Computed values

CH3F adsorbed on Al-terminated Al3Ta(110) by r2SCAN+rVV10//rev-vdW-DF2 (remark: the same calculation in rev-vdW-DF2 missed its lab check on binding energies) => adsorption free energy in the harmonic approximation at 200 °C and 10 Pa 0.71 eV, adsorption free energy in the harmonic approximation at 300 °C and 10 Pa 0.91 eV, adsorption free energy in the harmonic approximation at 400 °C and 10 Pa 1.10 eV
RuO2 adsorbed on Ru(0001) by RPBE//rev-vdW-DF2 (remark: the same calculation in rev-vdW-DF2 missed its lab check on binding energies) => adsorption free energy in the harmonic approximation at 200 °C and 10 Pa -2.14 eV, adsorption free energy in the harmonic approximation at 300 °C and 10 Pa -1.86 eV, adsorption free energy in the harmonic approximation at 400 °C and 10 Pa -1.58 eV
IrO2 on the (111) surface of iridium by RPBE//rev-vdW-DF2 (remark: the same calculation in rev-vdW-DF2 missed its lab check on binding energies) => adsorption free energy in the harmonic approximation at 200 °C and 10 Pa -1.74 eV, adsorption free energy in the harmonic approximation at 300 °C and 10 Pa -1.46 eV, adsorption free energy in the harmonic approximation at 400 °C and 10 Pa -1.19 eV
TiI4 adsorbed on Al-terminated γ-TiAl(110) by r2SCAN+rVV10//rev-vdW-DF2 (remark: the same calculation in rev-vdW-DF2 missed its lab check on binding energies; the energy of spin polarization is rev-vdW-DF2's; an adsorbed state has a lower form, perhaps behind a barrier; the slab's lower magnetic state isn't used) => adsorption free energy in the harmonic approximation at 200 °C and 10 Pa 0.36 eV, adsorption free energy in the harmonic approximation at 300 °C and 10 Pa 0.62 eV, adsorption free energy in the harmonic approximation at 400 °C and 10 Pa 0.87 eV
PH3 adsorbed on the Co/Si-terminated CoSi(100) surface by RPBE//rev-vdW-DF2 (remark: the same calculation in rev-vdW-DF2 missed its lab check on binding energies) => adsorption free energy in the harmonic approximation at 200 °C and 10 Pa 0.06 eV, adsorption free energy in the harmonic approximation at 300 °C and 10 Pa 0.29 eV, adsorption free energy in the harmonic approximation at 400 °C and 10 Pa 0.52 eV
HCHO on the (321) surface of molybdenum by RPBE//rev-vdW-DF2 (remark: the same calculation in rev-vdW-DF2 missed its lab check on binding energies) => adsorption free energy in the harmonic approximation at 200 °C and 10 Pa -0.48 eV, adsorption free energy in the harmonic approximation at 300 °C and 10 Pa -0.22 eV, adsorption free energy in the harmonic approximation at 400 °C and 10 Pa 0.03 eV
Ni(EtCp)2 adsorbed on Al/Ni-terminated NiAl(110) by optB88-vdW//rev-vdW-DF2 (remark: the same calculation in rev-vdW-DF2 missed its lab check on binding energies) => adsorption free energy in the harmonic approximation at 200 °C and 10 Pa 0.35 eV, adsorption free energy in the harmonic approximation at 300 °C and 10 Pa 0.65 eV, adsorption free energy in the harmonic approximation at 400 °C and 10 Pa 0.95 eV
fluorine adatom on the (211) surface of rhodium by optB88-vdW//rev-vdW-DF2 (remark: the same calculation in rev-vdW-DF2 missed its lab check on binding energies) => adsorption free energy in the harmonic approximation at 200 °C and 10 Pa -3.28 eV, adsorption free energy in the harmonic approximation at 300 °C and 10 Pa -3.07 eV, adsorption free energy in the harmonic approximation at 400 °C and 10 Pa -2.87 eV
CH3OH adsorbed on N-terminated ε-TaN(10-11) by r2SCAN+rVV10//rev-vdW-DF2 (remark: the same calculation in rev-vdW-DF2 missed its lab check on binding energies) => adsorption free energy in the harmonic approximation at 200 °C and 10 Pa -0.45 eV, adsorption free energy in the harmonic approximation at 300 °C and 10 Pa -0.21 eV, adsorption free energy in the harmonic approximation at 400 °C and 10 Pa 0.03 eV
Cu(Me-amd) adsorbed on Cu(111), Me-amd: N,N'-dimethylacetamidinate by RPBE//rev-vdW-DF2 (remark: the same calculation in rev-vdW-DF2 missed its lab check on binding energies) => adsorption free energy in the harmonic approximation at 200 °C and 10 Pa 0.11 eV, adsorption free energy in the harmonic approximation at 300 °C and 10 Pa 0.43 eV, adsorption free energy in the harmonic approximation at 400 °C and 10 Pa 0.74 eV
SiFI3 adsorbed on the Ni/Si-terminated NiSi(111) surface by rev-vdW-DF2 (remark: this method missed its lab check on binding energies) => adsorption free energy in the harmonic approximation at 200 °C and 10 Pa 0.63 eV, adsorption free energy in the harmonic approximation at 300 °C and 10 Pa 0.90 eV, adsorption free energy in the harmonic approximation at 400 °C and 10 Pa 1.16 eV
Ti(CH3CH(CH3)O)4 adsorbed on Si-terminated C54-TiSi2(111) by optB88-vdW//rev-vdW-DF2 (remark: the same calculation in rev-vdW-DF2 missed its lab check on binding energies) => adsorption free energy in the harmonic approximation at 200 °C and 10 Pa -0.34 eV, adsorption free energy in the harmonic approximation at 300 °C and 10 Pa 0.01 eV, adsorption free energy in the harmonic approximation at 400 °C and 10 Pa 0.36 eV
surface-bound NO on PtSi (011) in the b < a < c axis setting, Si-terminated by RPBE//rev-vdW-DF2 (remark: the same calculation in rev-vdW-DF2 missed its lab check on binding energies) => adsorption free energy in the harmonic approximation at 200 °C and 10 Pa 0.41 eV, adsorption free energy in the harmonic approximation at 300 °C and 10 Pa 0.67 eV, adsorption free energy in the harmonic approximation at 400 °C and 10 Pa 0.92 eV
SiBrCl3 adsorbate on the Si termination of HfSi(210) (axis convention b < c < a) by optB88-vdW//rev-vdW-DF2 (remark: the same calculation in rev-vdW-DF2 missed its lab check on binding energies) => adsorption free energy in the harmonic approximation at 200 °C and 10 Pa 0.42 eV, adsorption free energy in the harmonic approximation at 300 °C and 10 Pa 0.67 eV, adsorption free energy in the harmonic approximation at 400 °C and 10 Pa 0.92 eV
MoO2Br2* on Si-terminated t-MoSi2(112) by RPBE//rev-vdW-DF2 (remark: the same calculation in rev-vdW-DF2 missed its lab check on binding energies; some starts fell apart, so it may be short-lived) => adsorption free energy in the harmonic approximation at 200 °C and 10 Pa 0.00 eV, adsorption free energy in the harmonic approximation at 300 °C and 10 Pa 0.29 eV, adsorption free energy in the harmonic approximation at 400 °C and 10 Pa 0.57 eV
AlH3(N(CH3)3)/Co(0001) by r2SCAN+rVV10//rev-vdW-DF2 (remark: the same calculation in rev-vdW-DF2 missed its lab check on binding energies) => adsorption free energy in the harmonic approximation at 200 °C and 10 Pa -1.75 eV, adsorption free energy in the harmonic approximation at 300 °C and 10 Pa -1.48 eV, adsorption free energy in the harmonic approximation at 400 °C and 10 Pa -1.22 eV
CH3I adsorbed on Si-terminated tetragonal WSi2(112) by rev-vdW-DF2 (remark: this method missed its lab check on binding energies) => adsorption free energy in the harmonic approximation at 200 °C and 10 Pa 0.56 eV, adsorption free energy in the harmonic approximation at 300 °C and 10 Pa 0.78 eV, adsorption free energy in the harmonic approximation at 400 °C and 10 Pa 0.99 eV
NO adsorbed on Si-terminated ZrSi2(021) (axes c < a < b) by RPBE//rev-vdW-DF2 (remark: the same calculation in rev-vdW-DF2 missed its lab check on binding energies; the surface itself rearranges) => adsorption free energy in the harmonic approximation at 200 °C and 10 Pa -0.70 eV, adsorption free energy in the harmonic approximation at 300 °C and 10 Pa -0.44 eV, adsorption free energy in the harmonic approximation at 400 °C and 10 Pa -0.19 eV
cyclo[C(CH2)CHCHCHCH] adsorbed on Sc/Si-terminated ScSi(010) (axes c < a < b) by rev-vdW-DF2 (remark: this method missed its lab check on binding energies) => adsorption free energy in the harmonic approximation at 200 °C and 10 Pa -1.81 eV, adsorption free energy in the harmonic approximation at 300 °C and 10 Pa -1.54 eV, adsorption free energy in the harmonic approximation at 400 °C and 10 Pa -1.27 eV
adsorbed SiH3F on Si-terminated CoSi2(111) by r2SCAN+rVV10//rev-vdW-DF2 (remark: the same calculation in rev-vdW-DF2 missed its lab check on binding energies) => adsorption free energy in the harmonic approximation at 200 °C and 10 Pa 0.79 eV, adsorption free energy in the harmonic approximation at 300 °C and 10 Pa 0.99 eV, adsorption free energy in the harmonic approximation at 400 °C and 10 Pa 1.19 eV
SiH2Cl2 adsorbed on the Si/Ti-terminated Ti5Si3(0001) surface by RPBE//rev-vdW-DF2 (remark: the same calculation in rev-vdW-DF2 missed its lab check on binding energies; its magnetic state may differ from rev-vdW-DF2's; the program warned about an electronic state; some starts fell apart, so it may be short-lived) => adsorption free energy in the harmonic approximation at 200 °C and 10 Pa -0.38 eV, adsorption free energy in the harmonic approximation at 300 °C and 10 Pa -0.11 eV, adsorption free energy in the harmonic approximation at 400 °C and 10 Pa 0.16 eV
Co(iPr-dad)2 adsorbed on Al/Co-terminated CoAl(110), iPr-dad: 1,4-diisopropyl-1,4-diazabutadiene by rev-vdW-DF2 (remark: this method missed its lab check on binding energies) => adsorption free energy in the harmonic approximation at 200 °C and 10 Pa -0.27 eV, adsorption free energy in the harmonic approximation at 300 °C and 10 Pa 0.12 eV, adsorption free energy in the harmonic approximation at 400 °C and 10 Pa 0.50 eV
CH2NH adsorbed on Ni-terminated δ-Ni2Si(100) (axes b < a < c) by rev-vdW-DF2 (remark: this method missed its lab check on binding energies) => adsorption free energy in the harmonic approximation at 200 °C and 10 Pa -0.21 eV, adsorption free energy in the harmonic approximation at 300 °C and 10 Pa 0.06 eV, adsorption free energy in the harmonic approximation at 400 °C and 10 Pa 0.32 eV
SiH3F adsorbed on Si-terminated MnP-type RhSi(011) (axes b < a < c) by optB88-vdW//rev-vdW-DF2 (remark: the same calculation in rev-vdW-DF2 missed its lab check on binding energies; some starts fell apart, so it may be short-lived) => adsorption free energy in the harmonic approximation at 200 °C and 10 Pa 0.62 eV, adsorption free energy in the harmonic approximation at 300 °C and 10 Pa 0.87 eV, adsorption free energy in the harmonic approximation at 400 °C and 10 Pa 1.12 eV
CH4 on the (110) surface of tungsten by r2SCAN+rVV10//rev-vdW-DF2 (remark: the same calculation in rev-vdW-DF2 missed its lab check on binding energies) => adsorption free energy in the harmonic approximation at 200 °C and 10 Pa 0.62 eV, adsorption free energy in the harmonic approximation at 300 °C and 10 Pa 0.77 eV, adsorption free energy in the harmonic approximation at 400 °C and 10 Pa 0.91 eV
adsorbed O2 on Si-terminated NiSi2(111) by RPBE//rev-vdW-DF2 (remark: the same calculation in rev-vdW-DF2 missed its lab check on binding energies; some starts fell apart, so it may be short-lived) => adsorption free energy in the harmonic approximation at 200 °C and 10 Pa -0.26 eV, adsorption free energy in the harmonic approximation at 300 °C and 10 Pa -0.04 eV, adsorption free energy in the harmonic approximation at 400 °C and 10 Pa 0.18 eV
PH3 adsorbed on the Al/Rh-terminated RhAl(110) surface by r2SCAN+rVV10//rev-vdW-DF2 (remark: the same calculation in rev-vdW-DF2 missed its lab check on binding energies) => adsorption free energy in the harmonic approximation at 200 °C and 10 Pa -0.65 eV, adsorption free energy in the harmonic approximation at 300 °C and 10 Pa -0.42 eV, adsorption free energy in the harmonic approximation at 400 °C and 10 Pa -0.20 eV
adsorbed H2O on Si-terminated Mo3Si(110) by optB88-vdW//rev-vdW-DF2 (remark: the same calculation in rev-vdW-DF2 missed its lab check on binding energies) => adsorption free energy in the harmonic approximation at 200 °C and 10 Pa 0.52 eV, adsorption free energy in the harmonic approximation at 300 °C and 10 Pa 0.74 eV, adsorption free energy in the harmonic approximation at 400 °C and 10 Pa 0.96 eV
Al(C2H5)2(EtCp) adsorbed on Al/Ir-terminated IrAl(110) by optB88-vdW//rev-vdW-DF2 (remark: the same calculation in rev-vdW-DF2 missed its lab check on binding energies) => adsorption free energy in the harmonic approximation at 200 °C and 10 Pa -1.35 eV, adsorption free energy in the harmonic approximation at 300 °C and 10 Pa -1.00 eV, adsorption free energy in the harmonic approximation at 400 °C and 10 Pa -0.64 eV
ring species cyclo[CH(SiI3)CHCHCHCH] adsorbed on Si-terminated IrSi(011), axes ordered b < a < c by r2SCAN+rVV10//rev-vdW-DF2 (remark: the same calculation in rev-vdW-DF2 missed its lab check on binding energies) => adsorption free energy in the harmonic approximation at 200 °C and 10 Pa -0.72 eV, adsorption free energy in the harmonic approximation at 300 °C and 10 Pa -0.39 eV, adsorption free energy in the harmonic approximation at 400 °C and 10 Pa -0.06 eV
C2H4 on the (111) surface of platinum by r2SCAN+rVV10//rev-vdW-DF2 (remark: the same calculation in rev-vdW-DF2 missed its lab check on binding energies) => adsorption free energy in the harmonic approximation at 200 °C and 10 Pa -0.50 eV, adsorption free energy in the harmonic approximation at 300 °C and 10 Pa -0.25 eV, adsorption free energy in the harmonic approximation at 400 °C and 10 Pa 0.00 eV
adsorbed AlH2(CH3) on Al-terminated Al3Ti(110) by optB88-vdW//rev-vdW-DF2 (remark: the same calculation in rev-vdW-DF2 missed its lab check on binding energies) => adsorption free energy in the harmonic approximation at 200 °C and 10 Pa -0.57 eV, adsorption free energy in the harmonic approximation at 300 °C and 10 Pa -0.30 eV, adsorption free energy in the harmonic approximation at 400 °C and 10 Pa -0.03 eV